Relaxed structures from a DFT study of Sb on Si's site next to interstitial Si in Si (Fd-3m)

They can include metastable forms and reference structures, such as a clean host or a free molecule. Learned potentials proposed many of the starting structures, and made any amorphous part.

A periodic cell (SbSi256, net moment 1 μB), relaxed in HSE06:
257
Lattice="-10.8781 10.8781 10.8781 10.8781 -10.8781 10.8781 10.8781 10.8781 -10.8781" pbc="T T T"
Si 9.545 9.543 -9.528
Si 10.893 8.175 -8.165
Si 8.17 10.886 -8.162
Si 9.54 6.828 -6.799
Si 6.805 9.534 -6.799
Si 6.801 14.949 -6.788
Si 5.439 5.489 -5.438
Si 8.159 8.175 -5.442
Si 13.595 8.154 -5.44
Si 5.477 10.886 -5.4
Si 6.803 6.823 -4.074
Si 12.244 6.752 -4.117
Si 4.079 9.534 -4.072
Si 9.521 9.519 -4.079
Si 4.089 14.949 -4.076
Si 4.091 4.164 -4.04
Si 6.858 12.227 -4.019
Si 13.594 5.379 -2.762
Si 10.853 8.084 -2.79
Si 5.415 2.736 -2.713
Si 8.144 5.425 -2.733
Si 2.711 5.49 -2.688
Si 5.435 8.175 -2.718
Si 2.715 10.886 -2.707
Si 5.458 13.593 -2.708
Si 8.247 10.877 -2.63
Si 6.787 4.078 -1.359
Si 12.231 4.054 -1.372
Si 17.687 4.056 -1.368
Si 14.982 6.693 -1.418
Si 9.504 6.768 -1.373
Si 12.237 9.376 -1.447
Si 6.798 9.519 -1.356
Si 4.083 12.241 -1.354
Si 9.529 1.351 -1.348
Si 4.078 6.828 -1.337
Si 1.349 9.543 -1.333
Si 4.082 17.604 -1.316
Si 13.599 8.019 -0.111
Si 10.888 0.005 0.011
Si 2.706 2.717 -0.009
Si 8.145 2.706 -0.008
Si 13.598 2.708 -0.005
Si 5.409 5.42 0.001
Si 10.862 5.405 -0.015
Si 16.33 5.395 -0.005
Si 8.087 8.084 -0.024
Si 2.712 8.175 0.016
Si -0.024 10.88 0.025
Si 5.443 10.881 0.004
Si 2.715 13.597 -0.001
Si 5.46 16.269 0.03
Si 2.724 19.022 -0.011
Si 10.975 10.574 0.097
Si 12.217 6.759 1.34
Si 9.506 -1.346 1.355
Si 14.962 -1.34 1.353
Si 1.357 1.36 1.353
Si 6.783 1.354 1.354
Si 12.25 1.356 1.373
Si 17.687 1.361 1.354
Si 4.057 4.064 1.358
Si 9.505 4.054 1.354
Si 14.957 4.06 1.36
Si 1.353 6.797 1.358
Si 6.761 6.752 1.367
Si 9.43 9.376 1.36
Si 4.081 9.523 1.365
Si 1.352 12.238 1.358
Si 6.811 12.229 1.367
Si 4.08 14.936 1.374
Si 1.357 17.675 1.354
Si 5.427 -2.713 2.717
Si 10.866 -2.689 2.72
Si 16.323 -2.69 2.714
Si 2.712 -0.001 2.715
Si 8.143 0.005 2.719
Si 13.615 0.008 2.738
Si -0.001 2.719 2.716
Si 5.412 2.699 2.717
Si 10.872 2.708 2.721
Si 16.325 2.711 2.725
Si 2.712 5.436 2.72
Si 8.115 5.379 2.717
Si 13.587 5.418 2.71
Si 10.766 8.019 2.722
Si -0.012 8.144 2.725
Si 5.437 8.154 2.718
Si 2.714 10.877 2.713
Si 8.174 10.856 2.703
Si -0.01 13.595 2.707
Si 5.446 13.588 2.723
Si 2.719 16.314 2.713
Si -2.689 16.369 2.712
Si 12.123 9.493 3.937
Si 9.464 -4 4.081
Si 14.954 -4.038 4.077
Si 1.364 -1.355 4.082
Si 6.767 -1.336 4.08
Si 12.23 -1.34 4.085
Si 4.063 1.348 4.083
Si -1.355 1.363 4.084
Si 9.505 1.358 4.083
Si 14.984 1.356 4.106
Si 6.765 4.044 4.084
Si 1.373 4.058 4.081
Si 12.238 4.06 4.08
Si -1.317 6.726 4.083
Si 9.459 6.693 4.105
Si 4.074 6.799 4.075
Si 14.937 6.792 4.06
Si -4.016 9.403 4.09
Si 1.352 9.515 4.068
Si 6.81 9.509 4.072
Si -1.367 12.234 4.07
Si 4.082 12.226 4.064
Si 1.357 14.942 4.058
Si -4.041 15.043 4.092
Si 4.074 17.677 4.075
Si 8.117 -2.673 5.448
Si 13.591 -2.69 5.446
Si 0.004 0.003 5.444
Si 2.722 2.709 5.447
Si 8.142 2.707 5.447
Si 13.602 2.711 5.448
Si 5.433 5.44 5.435
Si 16.309 5.439 5.432
Si -2.662 8.064 5.436
Si 8.162 8.141 5.431
Si 2.716 8.165 5.428
Si 13.553 8.175 5.367
Si -0.009 10.872 5.429
Si 5.45 10.883 5.417
Si -2.714 13.614 5.416
Si 2.716 13.577 5.413
Si 0 16.298 5.41
Si 5.434 16.318 5.434
Si 10.788 -5.277 5.509
Si 5.416 0.004 5.451
Si 10.865 0.009 5.451
Si -2.709 2.714 5.459
Si 0.029 5.391 5.461
Si 10.872 5.395 5.453
Si -5.178 10.646 5.701
Si 9.515 -6.784 6.795
Si 6.795 -4.078 6.796
Si 12.23 -4.01 6.843
Si 4.071 -1.369 6.811
Si 9.496 -1.34 6.816
Si 1.366 1.351 6.812
Si 6.779 1.36 6.812
Si 12.231 1.361 6.81
Si -1.339 4.044 6.837
Si 4.072 4.089 6.798
Si 9.51 4.056 6.81
Si -4.071 6.763 6.808
Si 1.359 6.809 6.79
Si 6.796 6.8 6.796
Si 12.237 6.787 6.772
Si -1.371 9.511 6.783
Si 4.079 9.542 6.768
Si 9.541 9.514 6.766
Si 1.353 12.232 6.784
Si 6.811 12.238 6.78
Si -4.031 12.296 6.848
Si 4.083 14.923 6.766
Si -1.36 14.957 6.788
Si -6.789 9.403 6.863
Si 2.726 5.47 8.149
Si 5.447 8.205 8.118
Si 10.889 8.151 8.136
Si 2.718 10.883 8.144
Si 8.182 10.881 8.129
Si -0.009 13.584 8.146
Si 5.446 13.586 8.143
Si 8.152 -5.441 8.162
Si 5.43 -2.737 8.163
Si 10.861 -2.678 8.194
Si 2.702 -0.022 8.175
Si 8.128 0.003 8.183
Si 0.033 2.691 8.213
Si 5.421 2.731 8.163
Si 10.862 2.704 8.177
Si -2.707 5.416 8.172
Si 8.161 5.437 8.153
Si 13.596 5.427 8.151
Si -5.443 8.064 8.217
Si -0.005 8.166 8.151
Si -2.705 10.875 8.174
Si 12.234 -6.794 9.508
Si 9.506 -4.072 9.524
Si 6.765 -1.364 9.542
Si 4.055 1.373 9.523
Si 9.493 1.358 9.541
Si -4.042 4.044 9.54
Si 1.366 4.126 9.518
Si 6.794 4.094 9.516
Si 12.23 4.075 9.515
Si -1.365 6.811 9.514
Si 9.523 6.806 9.507
Si 4.08 6.878 9.465
Si -4.096 9.511 9.508
Si 1.354 9.532 9.507
Si 6.815 9.538 9.497
Si -6.809 12.234 9.512
Si 4.082 12.236 9.506
Si -1.202 1.299 9.677
Si 5.508 5.601 10.789
Si 8.176 -8.174 10.863
Si 10.87 -5.439 10.873
Si 8.135 -2.727 10.889
Si 5.382 0.003 10.888
Si -2.666 2.691 10.912
Si 8.127 2.717 10.897
Si 2.812 2.866 10.855
Si 10.872 5.439 10.871
Si 0.002 5.473 10.881
Si -2.728 8.166 10.874
Si 2.719 8.189 10.867
Si 8.193 8.2 10.862
Si -10.854 10.88 10.856
Si -5.45 10.872 10.87
Si 5.45 10.887 10.866
Si 3.936 -1.385 12.124
Si 4.165 4.3 12.122
Si 9.514 -6.803 12.231
Si 6.771 -4.091 12.238
Si -1.361 4.126 12.245
Si 9.507 4.085 12.235
Si -4.089 6.809 12.238
Si 1.356 6.841 12.235
Si 6.842 6.868 12.231
Si -6.811 9.515 12.231
Si 9.49 -1.367 12.255
Si 6.749 1.353 12.263
Si 1.812 -0.326 12.691
Si 1.924 1.954 12.803
Si 5.526 2.966 13.473
Si 8.15 -5.451 13.597
Si 5.366 -2.703 13.554
Si 8.127 -0.009 13.623
Si -2.73 5.47 13.605
Si 2.716 5.491 13.595
Si -0.024 2.866 13.691
Si 3.559 2.283 14.438
Sb 3.954 -0.103 14.833
Si -1.356 1.373 14.934
Si -4.082 4.089 14.951
Si 1.243 4.3 15.044
Si 0.009 0.003 16.261
Si -2.716 2.731 16.3
Si 2.594 2.966 16.405
Si 1.384 1.353 17.628
Si 2.744 -0.009 19.006
Si 0.018 2.717 19.006
Si 1.376 -1.367 20.369
Si -1.338 1.358 20.372

A periodic cell (SbSi256, net moment 1 μB), relaxed in DD-r2SCAN (8.5% exact exchange):
257
Lattice="-10.8755 10.8755 10.8755 10.8755 -10.8755 10.8755 10.8755 10.8755 -10.8755" pbc="T T T"
Si 9.543 9.541 -9.526
Si 10.89 8.172 -8.163
Si 8.169 10.884 -8.16
Si 9.538 6.826 -6.797
Si 6.805 9.533 -6.797
Si 6.8 14.944 -6.786
Si 5.438 5.489 -5.437
Si 8.158 8.174 -5.441
Si 13.592 8.152 -5.438
Si 5.475 10.884 -5.399
Si 12.241 6.75 -4.115
Si 6.802 6.822 -4.073
Si 4.078 9.533 -4.07
Si 9.52 9.517 -4.078
Si 4.088 14.944 -4.075
Si 4.09 4.163 -4.041
Si 6.855 12.225 -4.019
Si 13.591 5.378 -2.76
Si 10.851 8.083 -2.788
Si 5.414 2.734 -2.714
Si 8.142 5.424 -2.732
Si 2.71 5.489 -2.688
Si 5.434 8.174 -2.717
Si 2.714 10.884 -2.706
Si 5.457 13.589 -2.706
Si 8.244 10.874 -2.631
Si 6.785 4.077 -1.36
Si 12.229 4.053 -1.373
Si 17.683 4.054 -1.368
Si 14.979 6.693 -1.416
Si 9.501 6.766 -1.373
Si 12.235 9.373 -1.446
Si 6.797 9.517 -1.355
Si 4.082 12.239 -1.353
Si 9.526 1.351 -1.349
Si 4.077 6.826 -1.337
Si 1.349 9.541 -1.332
Si 4.081 17.601 -1.316
Si 13.597 8.017 -0.109
Si 10.885 0.005 0.01
Si 2.706 2.717 -0.01
Si 8.143 2.705 -0.008
Si 13.595 2.706 -0.006
Si 5.408 5.418 0.001
Si 10.859 5.402 -0.015
Si 16.326 5.392 -0.006
Si 8.086 8.083 -0.023
Si 2.712 8.172 0.016
Si -0.023 10.878 0.025
Si 5.442 10.878 0.005
Si 2.715 13.593 0.001
Si 5.458 16.266 0.03
Si 2.724 19.018 -0.01
Si 10.97 10.573 0.095
Si 12.214 6.753 1.34
Si 9.503 -1.344 1.355
Si 14.959 -1.339 1.352
Si 1.358 1.36 1.353
Si 6.781 1.354 1.354
Si 12.246 1.356 1.372
Si 17.683 1.361 1.353
Si 4.057 4.064 1.358
Si 9.502 4.053 1.354
Si 14.954 4.058 1.36
Si 6.759 6.75 1.366
Si 1.353 6.796 1.358
Si 9.429 9.373 1.36
Si 4.08 9.521 1.364
Si 1.352 12.235 1.359
Si 6.81 12.226 1.367
Si 4.079 14.933 1.374
Si 1.357 17.672 1.354
Si 5.425 -2.712 2.717
Si 10.863 -2.686 2.72
Si 16.321 -2.687 2.714
Si 2.712 -0.002 2.715
Si 8.141 0.006 2.719
Si 13.611 0.008 2.736
Si 0 2.718 2.716
Si 5.411 2.699 2.717
Si 10.869 2.706 2.72
Si 16.322 2.71 2.724
Si 2.712 5.435 2.719
Si 8.114 5.378 2.717
Si 13.584 5.414 2.71
Si 10.766 8.017 2.722
Si -0.011 8.142 2.724
Si 5.437 8.152 2.717
Si 2.714 10.874 2.713
Si 8.173 10.854 2.702
Si -0.01 13.592 2.707
Si 5.445 13.585 2.723
Si 2.718 16.31 2.713
Si -2.689 16.364 2.711
Si 12.124 9.492 3.936
Si 9.462 -3.999 4.081
Si 14.952 -4.033 4.078
Si 1.364 -1.355 4.081
Si 6.765 -1.336 4.079
Si 12.227 -1.339 4.084
Si 4.063 1.348 4.082
Si -1.354 1.363 4.083
Si 9.503 1.358 4.082
Si 14.98 1.356 4.105
Si 6.764 4.044 4.083
Si 1.373 4.057 4.08
Si 12.234 4.058 4.079
Si -1.317 6.725 4.082
Si 9.459 6.693 4.104
Si 4.074 6.797 4.074
Si 14.934 6.787 4.059
Si -4.013 9.399 4.089
Si 1.352 9.513 4.067
Si 6.809 9.507 4.071
Si -1.367 12.231 4.069
Si 4.082 12.224 4.063
Si 1.357 14.939 4.058
Si -4.041 15.038 4.091
Si 4.074 17.673 4.074
Si 8.115 -2.672 5.447
Si 13.588 -2.687 5.446
Si 0.004 0.003 5.443
Si 5.415 0.004 5.45
Si 10.862 0.009 5.45
Si 2.722 2.709 5.446
Si 8.139 2.707 5.446
Si 13.599 2.71 5.447
Si 5.432 5.438 5.434
Si 16.306 5.436 5.431
Si -2.661 8.063 5.436
Si 8.16 8.139 5.43
Si 2.716 8.163 5.426
Si 13.548 8.167 5.369
Si -0.009 10.87 5.427
Si 5.449 10.88 5.416
Si -2.715 13.61 5.415
Si 2.716 13.575 5.412
Si 0 16.294 5.409
Si 5.433 16.314 5.433
Si 10.786 -5.276 5.508
Si -2.707 2.714 5.458
Si 0.029 5.391 5.459
Si 10.869 5.392 5.451
Si -5.18 10.641 5.696
Si 9.513 -6.782 6.793
Si 6.793 -4.077 6.795
Si 12.227 -4.009 6.842
Si 4.07 -1.369 6.81
Si 9.494 -1.34 6.815
Si 1.366 1.351 6.811
Si 6.777 1.36 6.811
Si 12.228 1.361 6.809
Si -1.338 4.043 6.835
Si 4.071 4.088 6.796
Si 9.507 4.054 6.808
Si -4.07 6.76 6.807
Si 1.359 6.808 6.788
Si 6.794 6.799 6.794
Si 12.233 6.782 6.773
Si -1.369 9.508 6.782
Si 4.078 9.54 6.766
Si 9.539 9.512 6.764
Si 1.353 12.23 6.781
Si 6.81 12.235 6.778
Si -4.033 12.29 6.843
Si 4.082 14.92 6.764
Si -1.361 14.952 6.785
Si -6.788 9.399 6.863
Si 2.726 5.469 8.148
Si 10.886 8.15 8.134
Si -0.004 8.164 8.149
Si 5.446 8.203 8.116
Si 2.718 10.881 8.141
Si 8.18 10.878 8.127
Si -0.009 13.58 8.143
Si 5.445 13.582 8.14
Si 8.15 -5.439 8.16
Si 5.429 -2.736 8.161
Si 10.859 -2.677 8.192
Si 2.701 -0.022 8.174
Si 8.126 0.003 8.181
Si 0.033 2.691 8.211
Si 5.42 2.731 8.162
Si 10.86 2.704 8.175
Si -2.706 5.414 8.171
Si 8.16 5.437 8.15
Si 13.593 5.424 8.151
Si -5.441 8.063 8.215
Si -2.705 10.872 8.171
Si 12.231 -6.791 9.506
Si 9.504 -4.071 9.522
Si 6.763 -1.364 9.54
Si 4.054 1.374 9.522
Si 9.491 1.357 9.539
Si -4.041 4.043 9.538
Si 1.366 4.125 9.516
Si 6.792 4.094 9.513
Si 12.228 4.074 9.514
Si -1.365 6.81 9.512
Si 9.521 6.805 9.505
Si 4.08 6.877 9.463
Si -4.094 9.508 9.507
Si 1.354 9.531 9.504
Si 6.814 9.536 9.495
Si -6.808 12.231 9.509
Si 4.081 12.233 9.504
Si -1.204 1.3 9.672
Si 5.507 5.6 10.787
Si 8.175 -8.172 10.861
Si 10.868 -5.437 10.871
Si 8.134 -2.726 10.887
Si 5.381 0.003 10.886
Si -2.665 2.691 10.909
Si 8.126 2.717 10.894
Si 2.811 2.868 10.854
Si 10.87 5.438 10.869
Si 0.002 5.473 10.878
Si -2.727 8.164 10.872
Si 2.719 8.19 10.864
Si 8.191 8.199 10.86
Si -10.851 10.878 10.853
Si -5.449 10.87 10.868
Si 5.449 10.885 10.863
Si 3.936 -1.383 12.125
Si 4.163 4.303 12.121
Si 9.513 -6.802 12.229
Si 6.772 -4.093 12.234
Si -1.36 4.125 12.242
Si 9.505 4.084 12.232
Si -4.088 6.808 12.235
Si 1.354 6.845 12.231
Si 6.841 6.867 12.228
Si -6.809 9.513 12.228
Si 9.488 -1.367 12.252
Si 6.748 1.355 12.259
Si 1.807 -0.322 12.683
Si 1.922 1.953 12.798
Si 5.369 -2.708 13.549
Si 5.521 2.965 13.471
Si 8.15 -5.451 13.594
Si 8.124 -0.008 13.619
Si -2.729 5.469 13.602
Si 2.715 5.5 13.591
Si -0.022 2.868 13.688
Si 3.558 2.275 14.435
Sb 3.95 -0.107 14.826
Si -1.354 1.374 14.93
Si -4.08 4.088 14.947
Si 1.244 4.303 15.039
Si 0.01 0.003 16.258
Si -2.715 2.731 16.296
Si 2.594 2.965 16.398
Si 1.383 1.355 17.625
Si 2.743 -0.008 19.001
Si 0.017 2.718 19.002
Si 1.376 -1.367 20.364
Si -1.338 1.357 20.368

A periodic cell (SbSi256, net moment 1 μB), relaxed in r2SCAN:
257
Lattice="-10.8885 10.8885 10.8885 10.8885 -10.8885 10.8885 10.8885 10.8885 -10.8885" pbc="T T T"
Si 9.554 9.552 -9.537
Si 10.903 8.182 -8.172
Si 8.179 10.896 -8.17
Si 9.549 6.834 -6.805
Si 6.813 9.544 -6.805
Si 6.808 14.962 -6.794
Si 5.445 5.495 -5.443
Si 8.168 8.183 -5.447
Si 13.608 8.162 -5.444
Si 5.482 10.896 -5.406
Si 6.81 6.83 -4.077
Si 12.256 6.758 -4.12
Si 4.083 9.544 -4.075
Si 9.531 9.528 -4.083
Si 4.093 14.962 -4.079
Si 4.095 4.167 -4.046
Si 6.863 12.239 -4.025
Si 13.608 5.386 -2.763
Si 10.865 8.093 -2.791
Si 5.42 2.737 -2.718
Si 8.152 5.43 -2.735
Si 2.714 5.495 -2.691
Si 5.44 8.183 -2.72
Si 2.718 10.896 -2.709
Si 5.463 13.605 -2.709
Si 8.253 10.887 -2.635
Si 9.537 1.353 -1.351
Si 6.793 4.082 -1.362
Si 12.243 4.058 -1.374
Si 17.704 4.059 -1.369
Si 14.997 6.702 -1.416
Si 9.513 6.775 -1.375
Si 12.249 9.386 -1.447
Si 6.805 9.528 -1.357
Si 4.087 12.253 -1.355
Si 4.082 6.834 -1.339
Si 1.351 9.552 -1.334
Si 4.086 17.623 -1.318
Si 13.613 8.028 -0.107
Si 10.898 0.005 0.01
Si 2.709 2.72 -0.009
Si 8.152 2.708 -0.008
Si 13.611 2.71 -0.006
Si 5.415 5.424 0.001
Si 10.873 5.409 -0.015
Si 16.346 5.399 -0.006
Si 8.097 8.093 -0.023
Si 2.715 8.182 0.015
Si -0.023 10.891 0.025
Si 5.449 10.891 0.005
Si 2.718 13.609 0.001
Si 5.464 16.286 0.03
Si 2.727 19.04 -0.01
Si 10.98 10.588 0.093
Si 12.23 6.761 1.342
Si 9.515 -1.346 1.356
Si 14.977 -1.341 1.354
Si 1.36 1.361 1.354
Si 6.789 1.356 1.355
Si 12.261 1.358 1.373
Si 17.704 1.362 1.355
Si 4.062 4.068 1.36
Si 9.513 4.058 1.356
Si 14.971 4.063 1.361
Si 1.355 6.804 1.36
Si 6.768 6.758 1.368
Si 9.44 9.386 1.362
Si 4.085 9.532 1.366
Si 1.354 12.25 1.361
Si 6.818 12.241 1.369
Si 4.084 14.951 1.376
Si 1.359 17.693 1.356
Si 5.432 -2.715 2.72
Si 10.875 -2.689 2.723
Si 16.34 -2.691 2.717
Si 2.715 -0.002 2.718
Si 8.15 0.006 2.722
Si 13.627 0.008 2.74
Si 0 2.721 2.719
Si 5.418 2.703 2.72
Si 10.882 2.71 2.724
Si 16.341 2.713 2.727
Si 2.716 5.441 2.722
Si 8.125 5.386 2.72
Si 13.601 5.42 2.713
Si 10.781 8.028 2.726
Si -0.011 8.152 2.728
Si 5.443 8.162 2.72
Si 2.717 10.887 2.716
Si 8.182 10.867 2.705
Si -0.01 13.608 2.71
Si 5.451 13.601 2.726
Si 2.721 16.33 2.716
Si -2.692 16.383 2.715
Si 12.141 9.506 3.944
Si 9.474 -4.004 4.086
Si 14.97 -4.038 4.083
Si 1.365 -1.357 4.086
Si 6.773 -1.337 4.084
Si 12.241 -1.341 4.089
Si -1.356 1.365 4.088
Si 4.068 1.35 4.087
Si 9.514 1.359 4.087
Si 14.997 1.358 4.11
Si 6.772 4.049 4.088
Si 1.375 4.062 4.085
Si 12.249 4.063 4.084
Si -1.319 6.734 4.087
Si 9.471 6.702 4.109
Si 4.079 6.805 4.079
Si 14.952 6.795 4.064
Si -4.018 9.411 4.093
Si 1.353 9.525 4.072
Si 6.817 9.518 4.075
Si -1.369 12.246 4.074
Si 4.087 12.239 4.069
Si 1.359 14.957 4.063
Si -4.047 15.055 4.096
Si 4.078 17.694 4.079
Si 0.004 0.003 5.449
Si 5.439 5.445 5.441
Si 16.326 5.442 5.438
Si -2.665 8.073 5.442
Si 8.17 8.149 5.437
Si 2.719 8.173 5.433
Si 13.564 8.175 5.378
Si -0.009 10.883 5.434
Si 5.455 10.893 5.422
Si -2.718 13.626 5.421
Si 2.719 13.591 5.419
Si 0 16.313 5.416
Si 5.44 16.333 5.44
Si 10.799 -5.283 5.515
Si 8.125 -2.676 5.453
Si 13.604 -2.691 5.453
Si 5.421 0.004 5.456
Si 10.875 0.009 5.456
Si -2.71 2.717 5.464
Si 2.725 2.712 5.452
Si 8.149 2.71 5.453
Si 13.615 2.713 5.453
Si 0.029 5.398 5.465
Si 10.882 5.399 5.458
Si -5.189 10.656 5.701
Si 9.524 -6.79 6.802
Si 6.801 -4.082 6.803
Si 12.242 -4.014 6.85
Si 4.075 -1.37 6.818
Si 9.505 -1.342 6.823
Si 1.368 1.353 6.819
Si 6.785 1.361 6.819
Si 12.243 1.362 6.817
Si -1.34 4.049 6.843
Si 4.076 4.093 6.804
Si 9.518 4.059 6.816
Si -4.074 6.768 6.815
Si 1.361 6.816 6.796
Si 6.802 6.807 6.802
Si 12.247 6.789 6.783
Si -1.371 9.52 6.79
Si 9.55 9.523 6.772
Si 4.084 9.551 6.774
Si 1.355 12.245 6.789
Si 6.818 12.25 6.786
Si 4.087 14.938 6.773
Si -1.363 14.97 6.794
Si -6.796 9.411 6.871
Si -4.038 12.305 6.851
Si 5.452 8.213 8.126
Si 10.899 8.159 8.144
Si 8.19 10.891 8.137
Si 5.452 13.598 8.15
Si 8.159 -5.445 8.17
Si 5.436 -2.739 8.171
Si 10.872 -2.68 8.201
Si 2.705 -0.021 8.183
Si 8.136 0.003 8.191
Si 0.032 2.695 8.22
Si 5.427 2.734 8.171
Si 10.873 2.707 8.185
Si -2.709 5.421 8.18
Si 8.169 5.443 8.16
Si 13.609 5.43 8.161
Si 2.729 5.475 8.157
Si -5.447 8.073 8.225
Si -0.005 8.174 8.159
Si -2.709 10.885 8.18
Si 2.721 10.894 8.151
Si -0.009 13.597 8.153
Si 12.246 -6.799 9.518
Si 9.515 -4.076 9.533
Si 4.059 1.375 9.534
Si 9.503 1.359 9.55
Si -4.047 4.049 9.549
Si 1.367 4.13 9.527
Si 6.801 4.099 9.525
Si 12.242 4.078 9.526
Si -1.366 6.818 9.523
Si 9.532 6.813 9.516
Si 4.085 6.884 9.475
Si -4.099 9.52 9.519
Si 1.356 9.542 9.515
Si 6.822 9.547 9.506
Si -6.816 12.246 9.52
Si 4.086 12.248 9.515
Si 6.771 -1.365 9.551
Si -1.208 1.303 9.681
Si 5.514 5.605 10.8
Si 8.184 -8.181 10.874
Si 10.881 -5.443 10.884
Si 8.144 -2.729 10.9
Si 5.389 0.004 10.899
Si -2.669 2.695 10.922
Si 8.136 2.721 10.906
Si 2.814 2.872 10.866
Si 10.883 5.445 10.882
Si 0.002 5.479 10.891
Si -2.73 8.174 10.885
Si 2.722 8.199 10.876
Si 8.201 8.208 10.873
Si -10.864 10.891 10.866
Si -5.456 10.883 10.881
Si 5.455 10.897 10.876
Si 3.943 -1.382 12.142
Si 4.167 4.308 12.136
Si 9.525 -6.81 12.243
Si 6.782 -4.099 12.248
Si 9.517 4.089 12.247
Si 1.356 6.853 12.245
Si 6.849 6.875 12.243
Si -6.817 9.525 12.243
Si 9.5 -1.368 12.267
Si 6.758 1.357 12.273
Si -1.363 4.13 12.256
Si -4.093 6.816 12.25
Si 1.805 -0.322 12.695
Si 1.921 1.956 12.81
Si 5.528 2.966 13.487
Si 8.161 -5.458 13.61
Si 5.377 -2.714 13.565
Si 8.135 -0.008 13.635
Si -2.732 5.475 13.619
Si 2.718 5.507 13.607
Si -0.024 2.872 13.704
Si 3.56 2.276 14.45
Sb 3.948 -0.115 14.837
Si -1.356 1.375 14.948
Si -4.085 4.093 14.965
Si 1.247 4.308 15.057
Si 0.01 0.004 16.278
Si -2.718 2.734 16.316
Si 2.598 2.966 16.417
Si 1.384 1.357 17.647
Si 2.746 -0.008 19.024
Si 0.017 2.721 19.026
Si 1.378 -1.368 20.389
Si -1.34 1.359 20.392
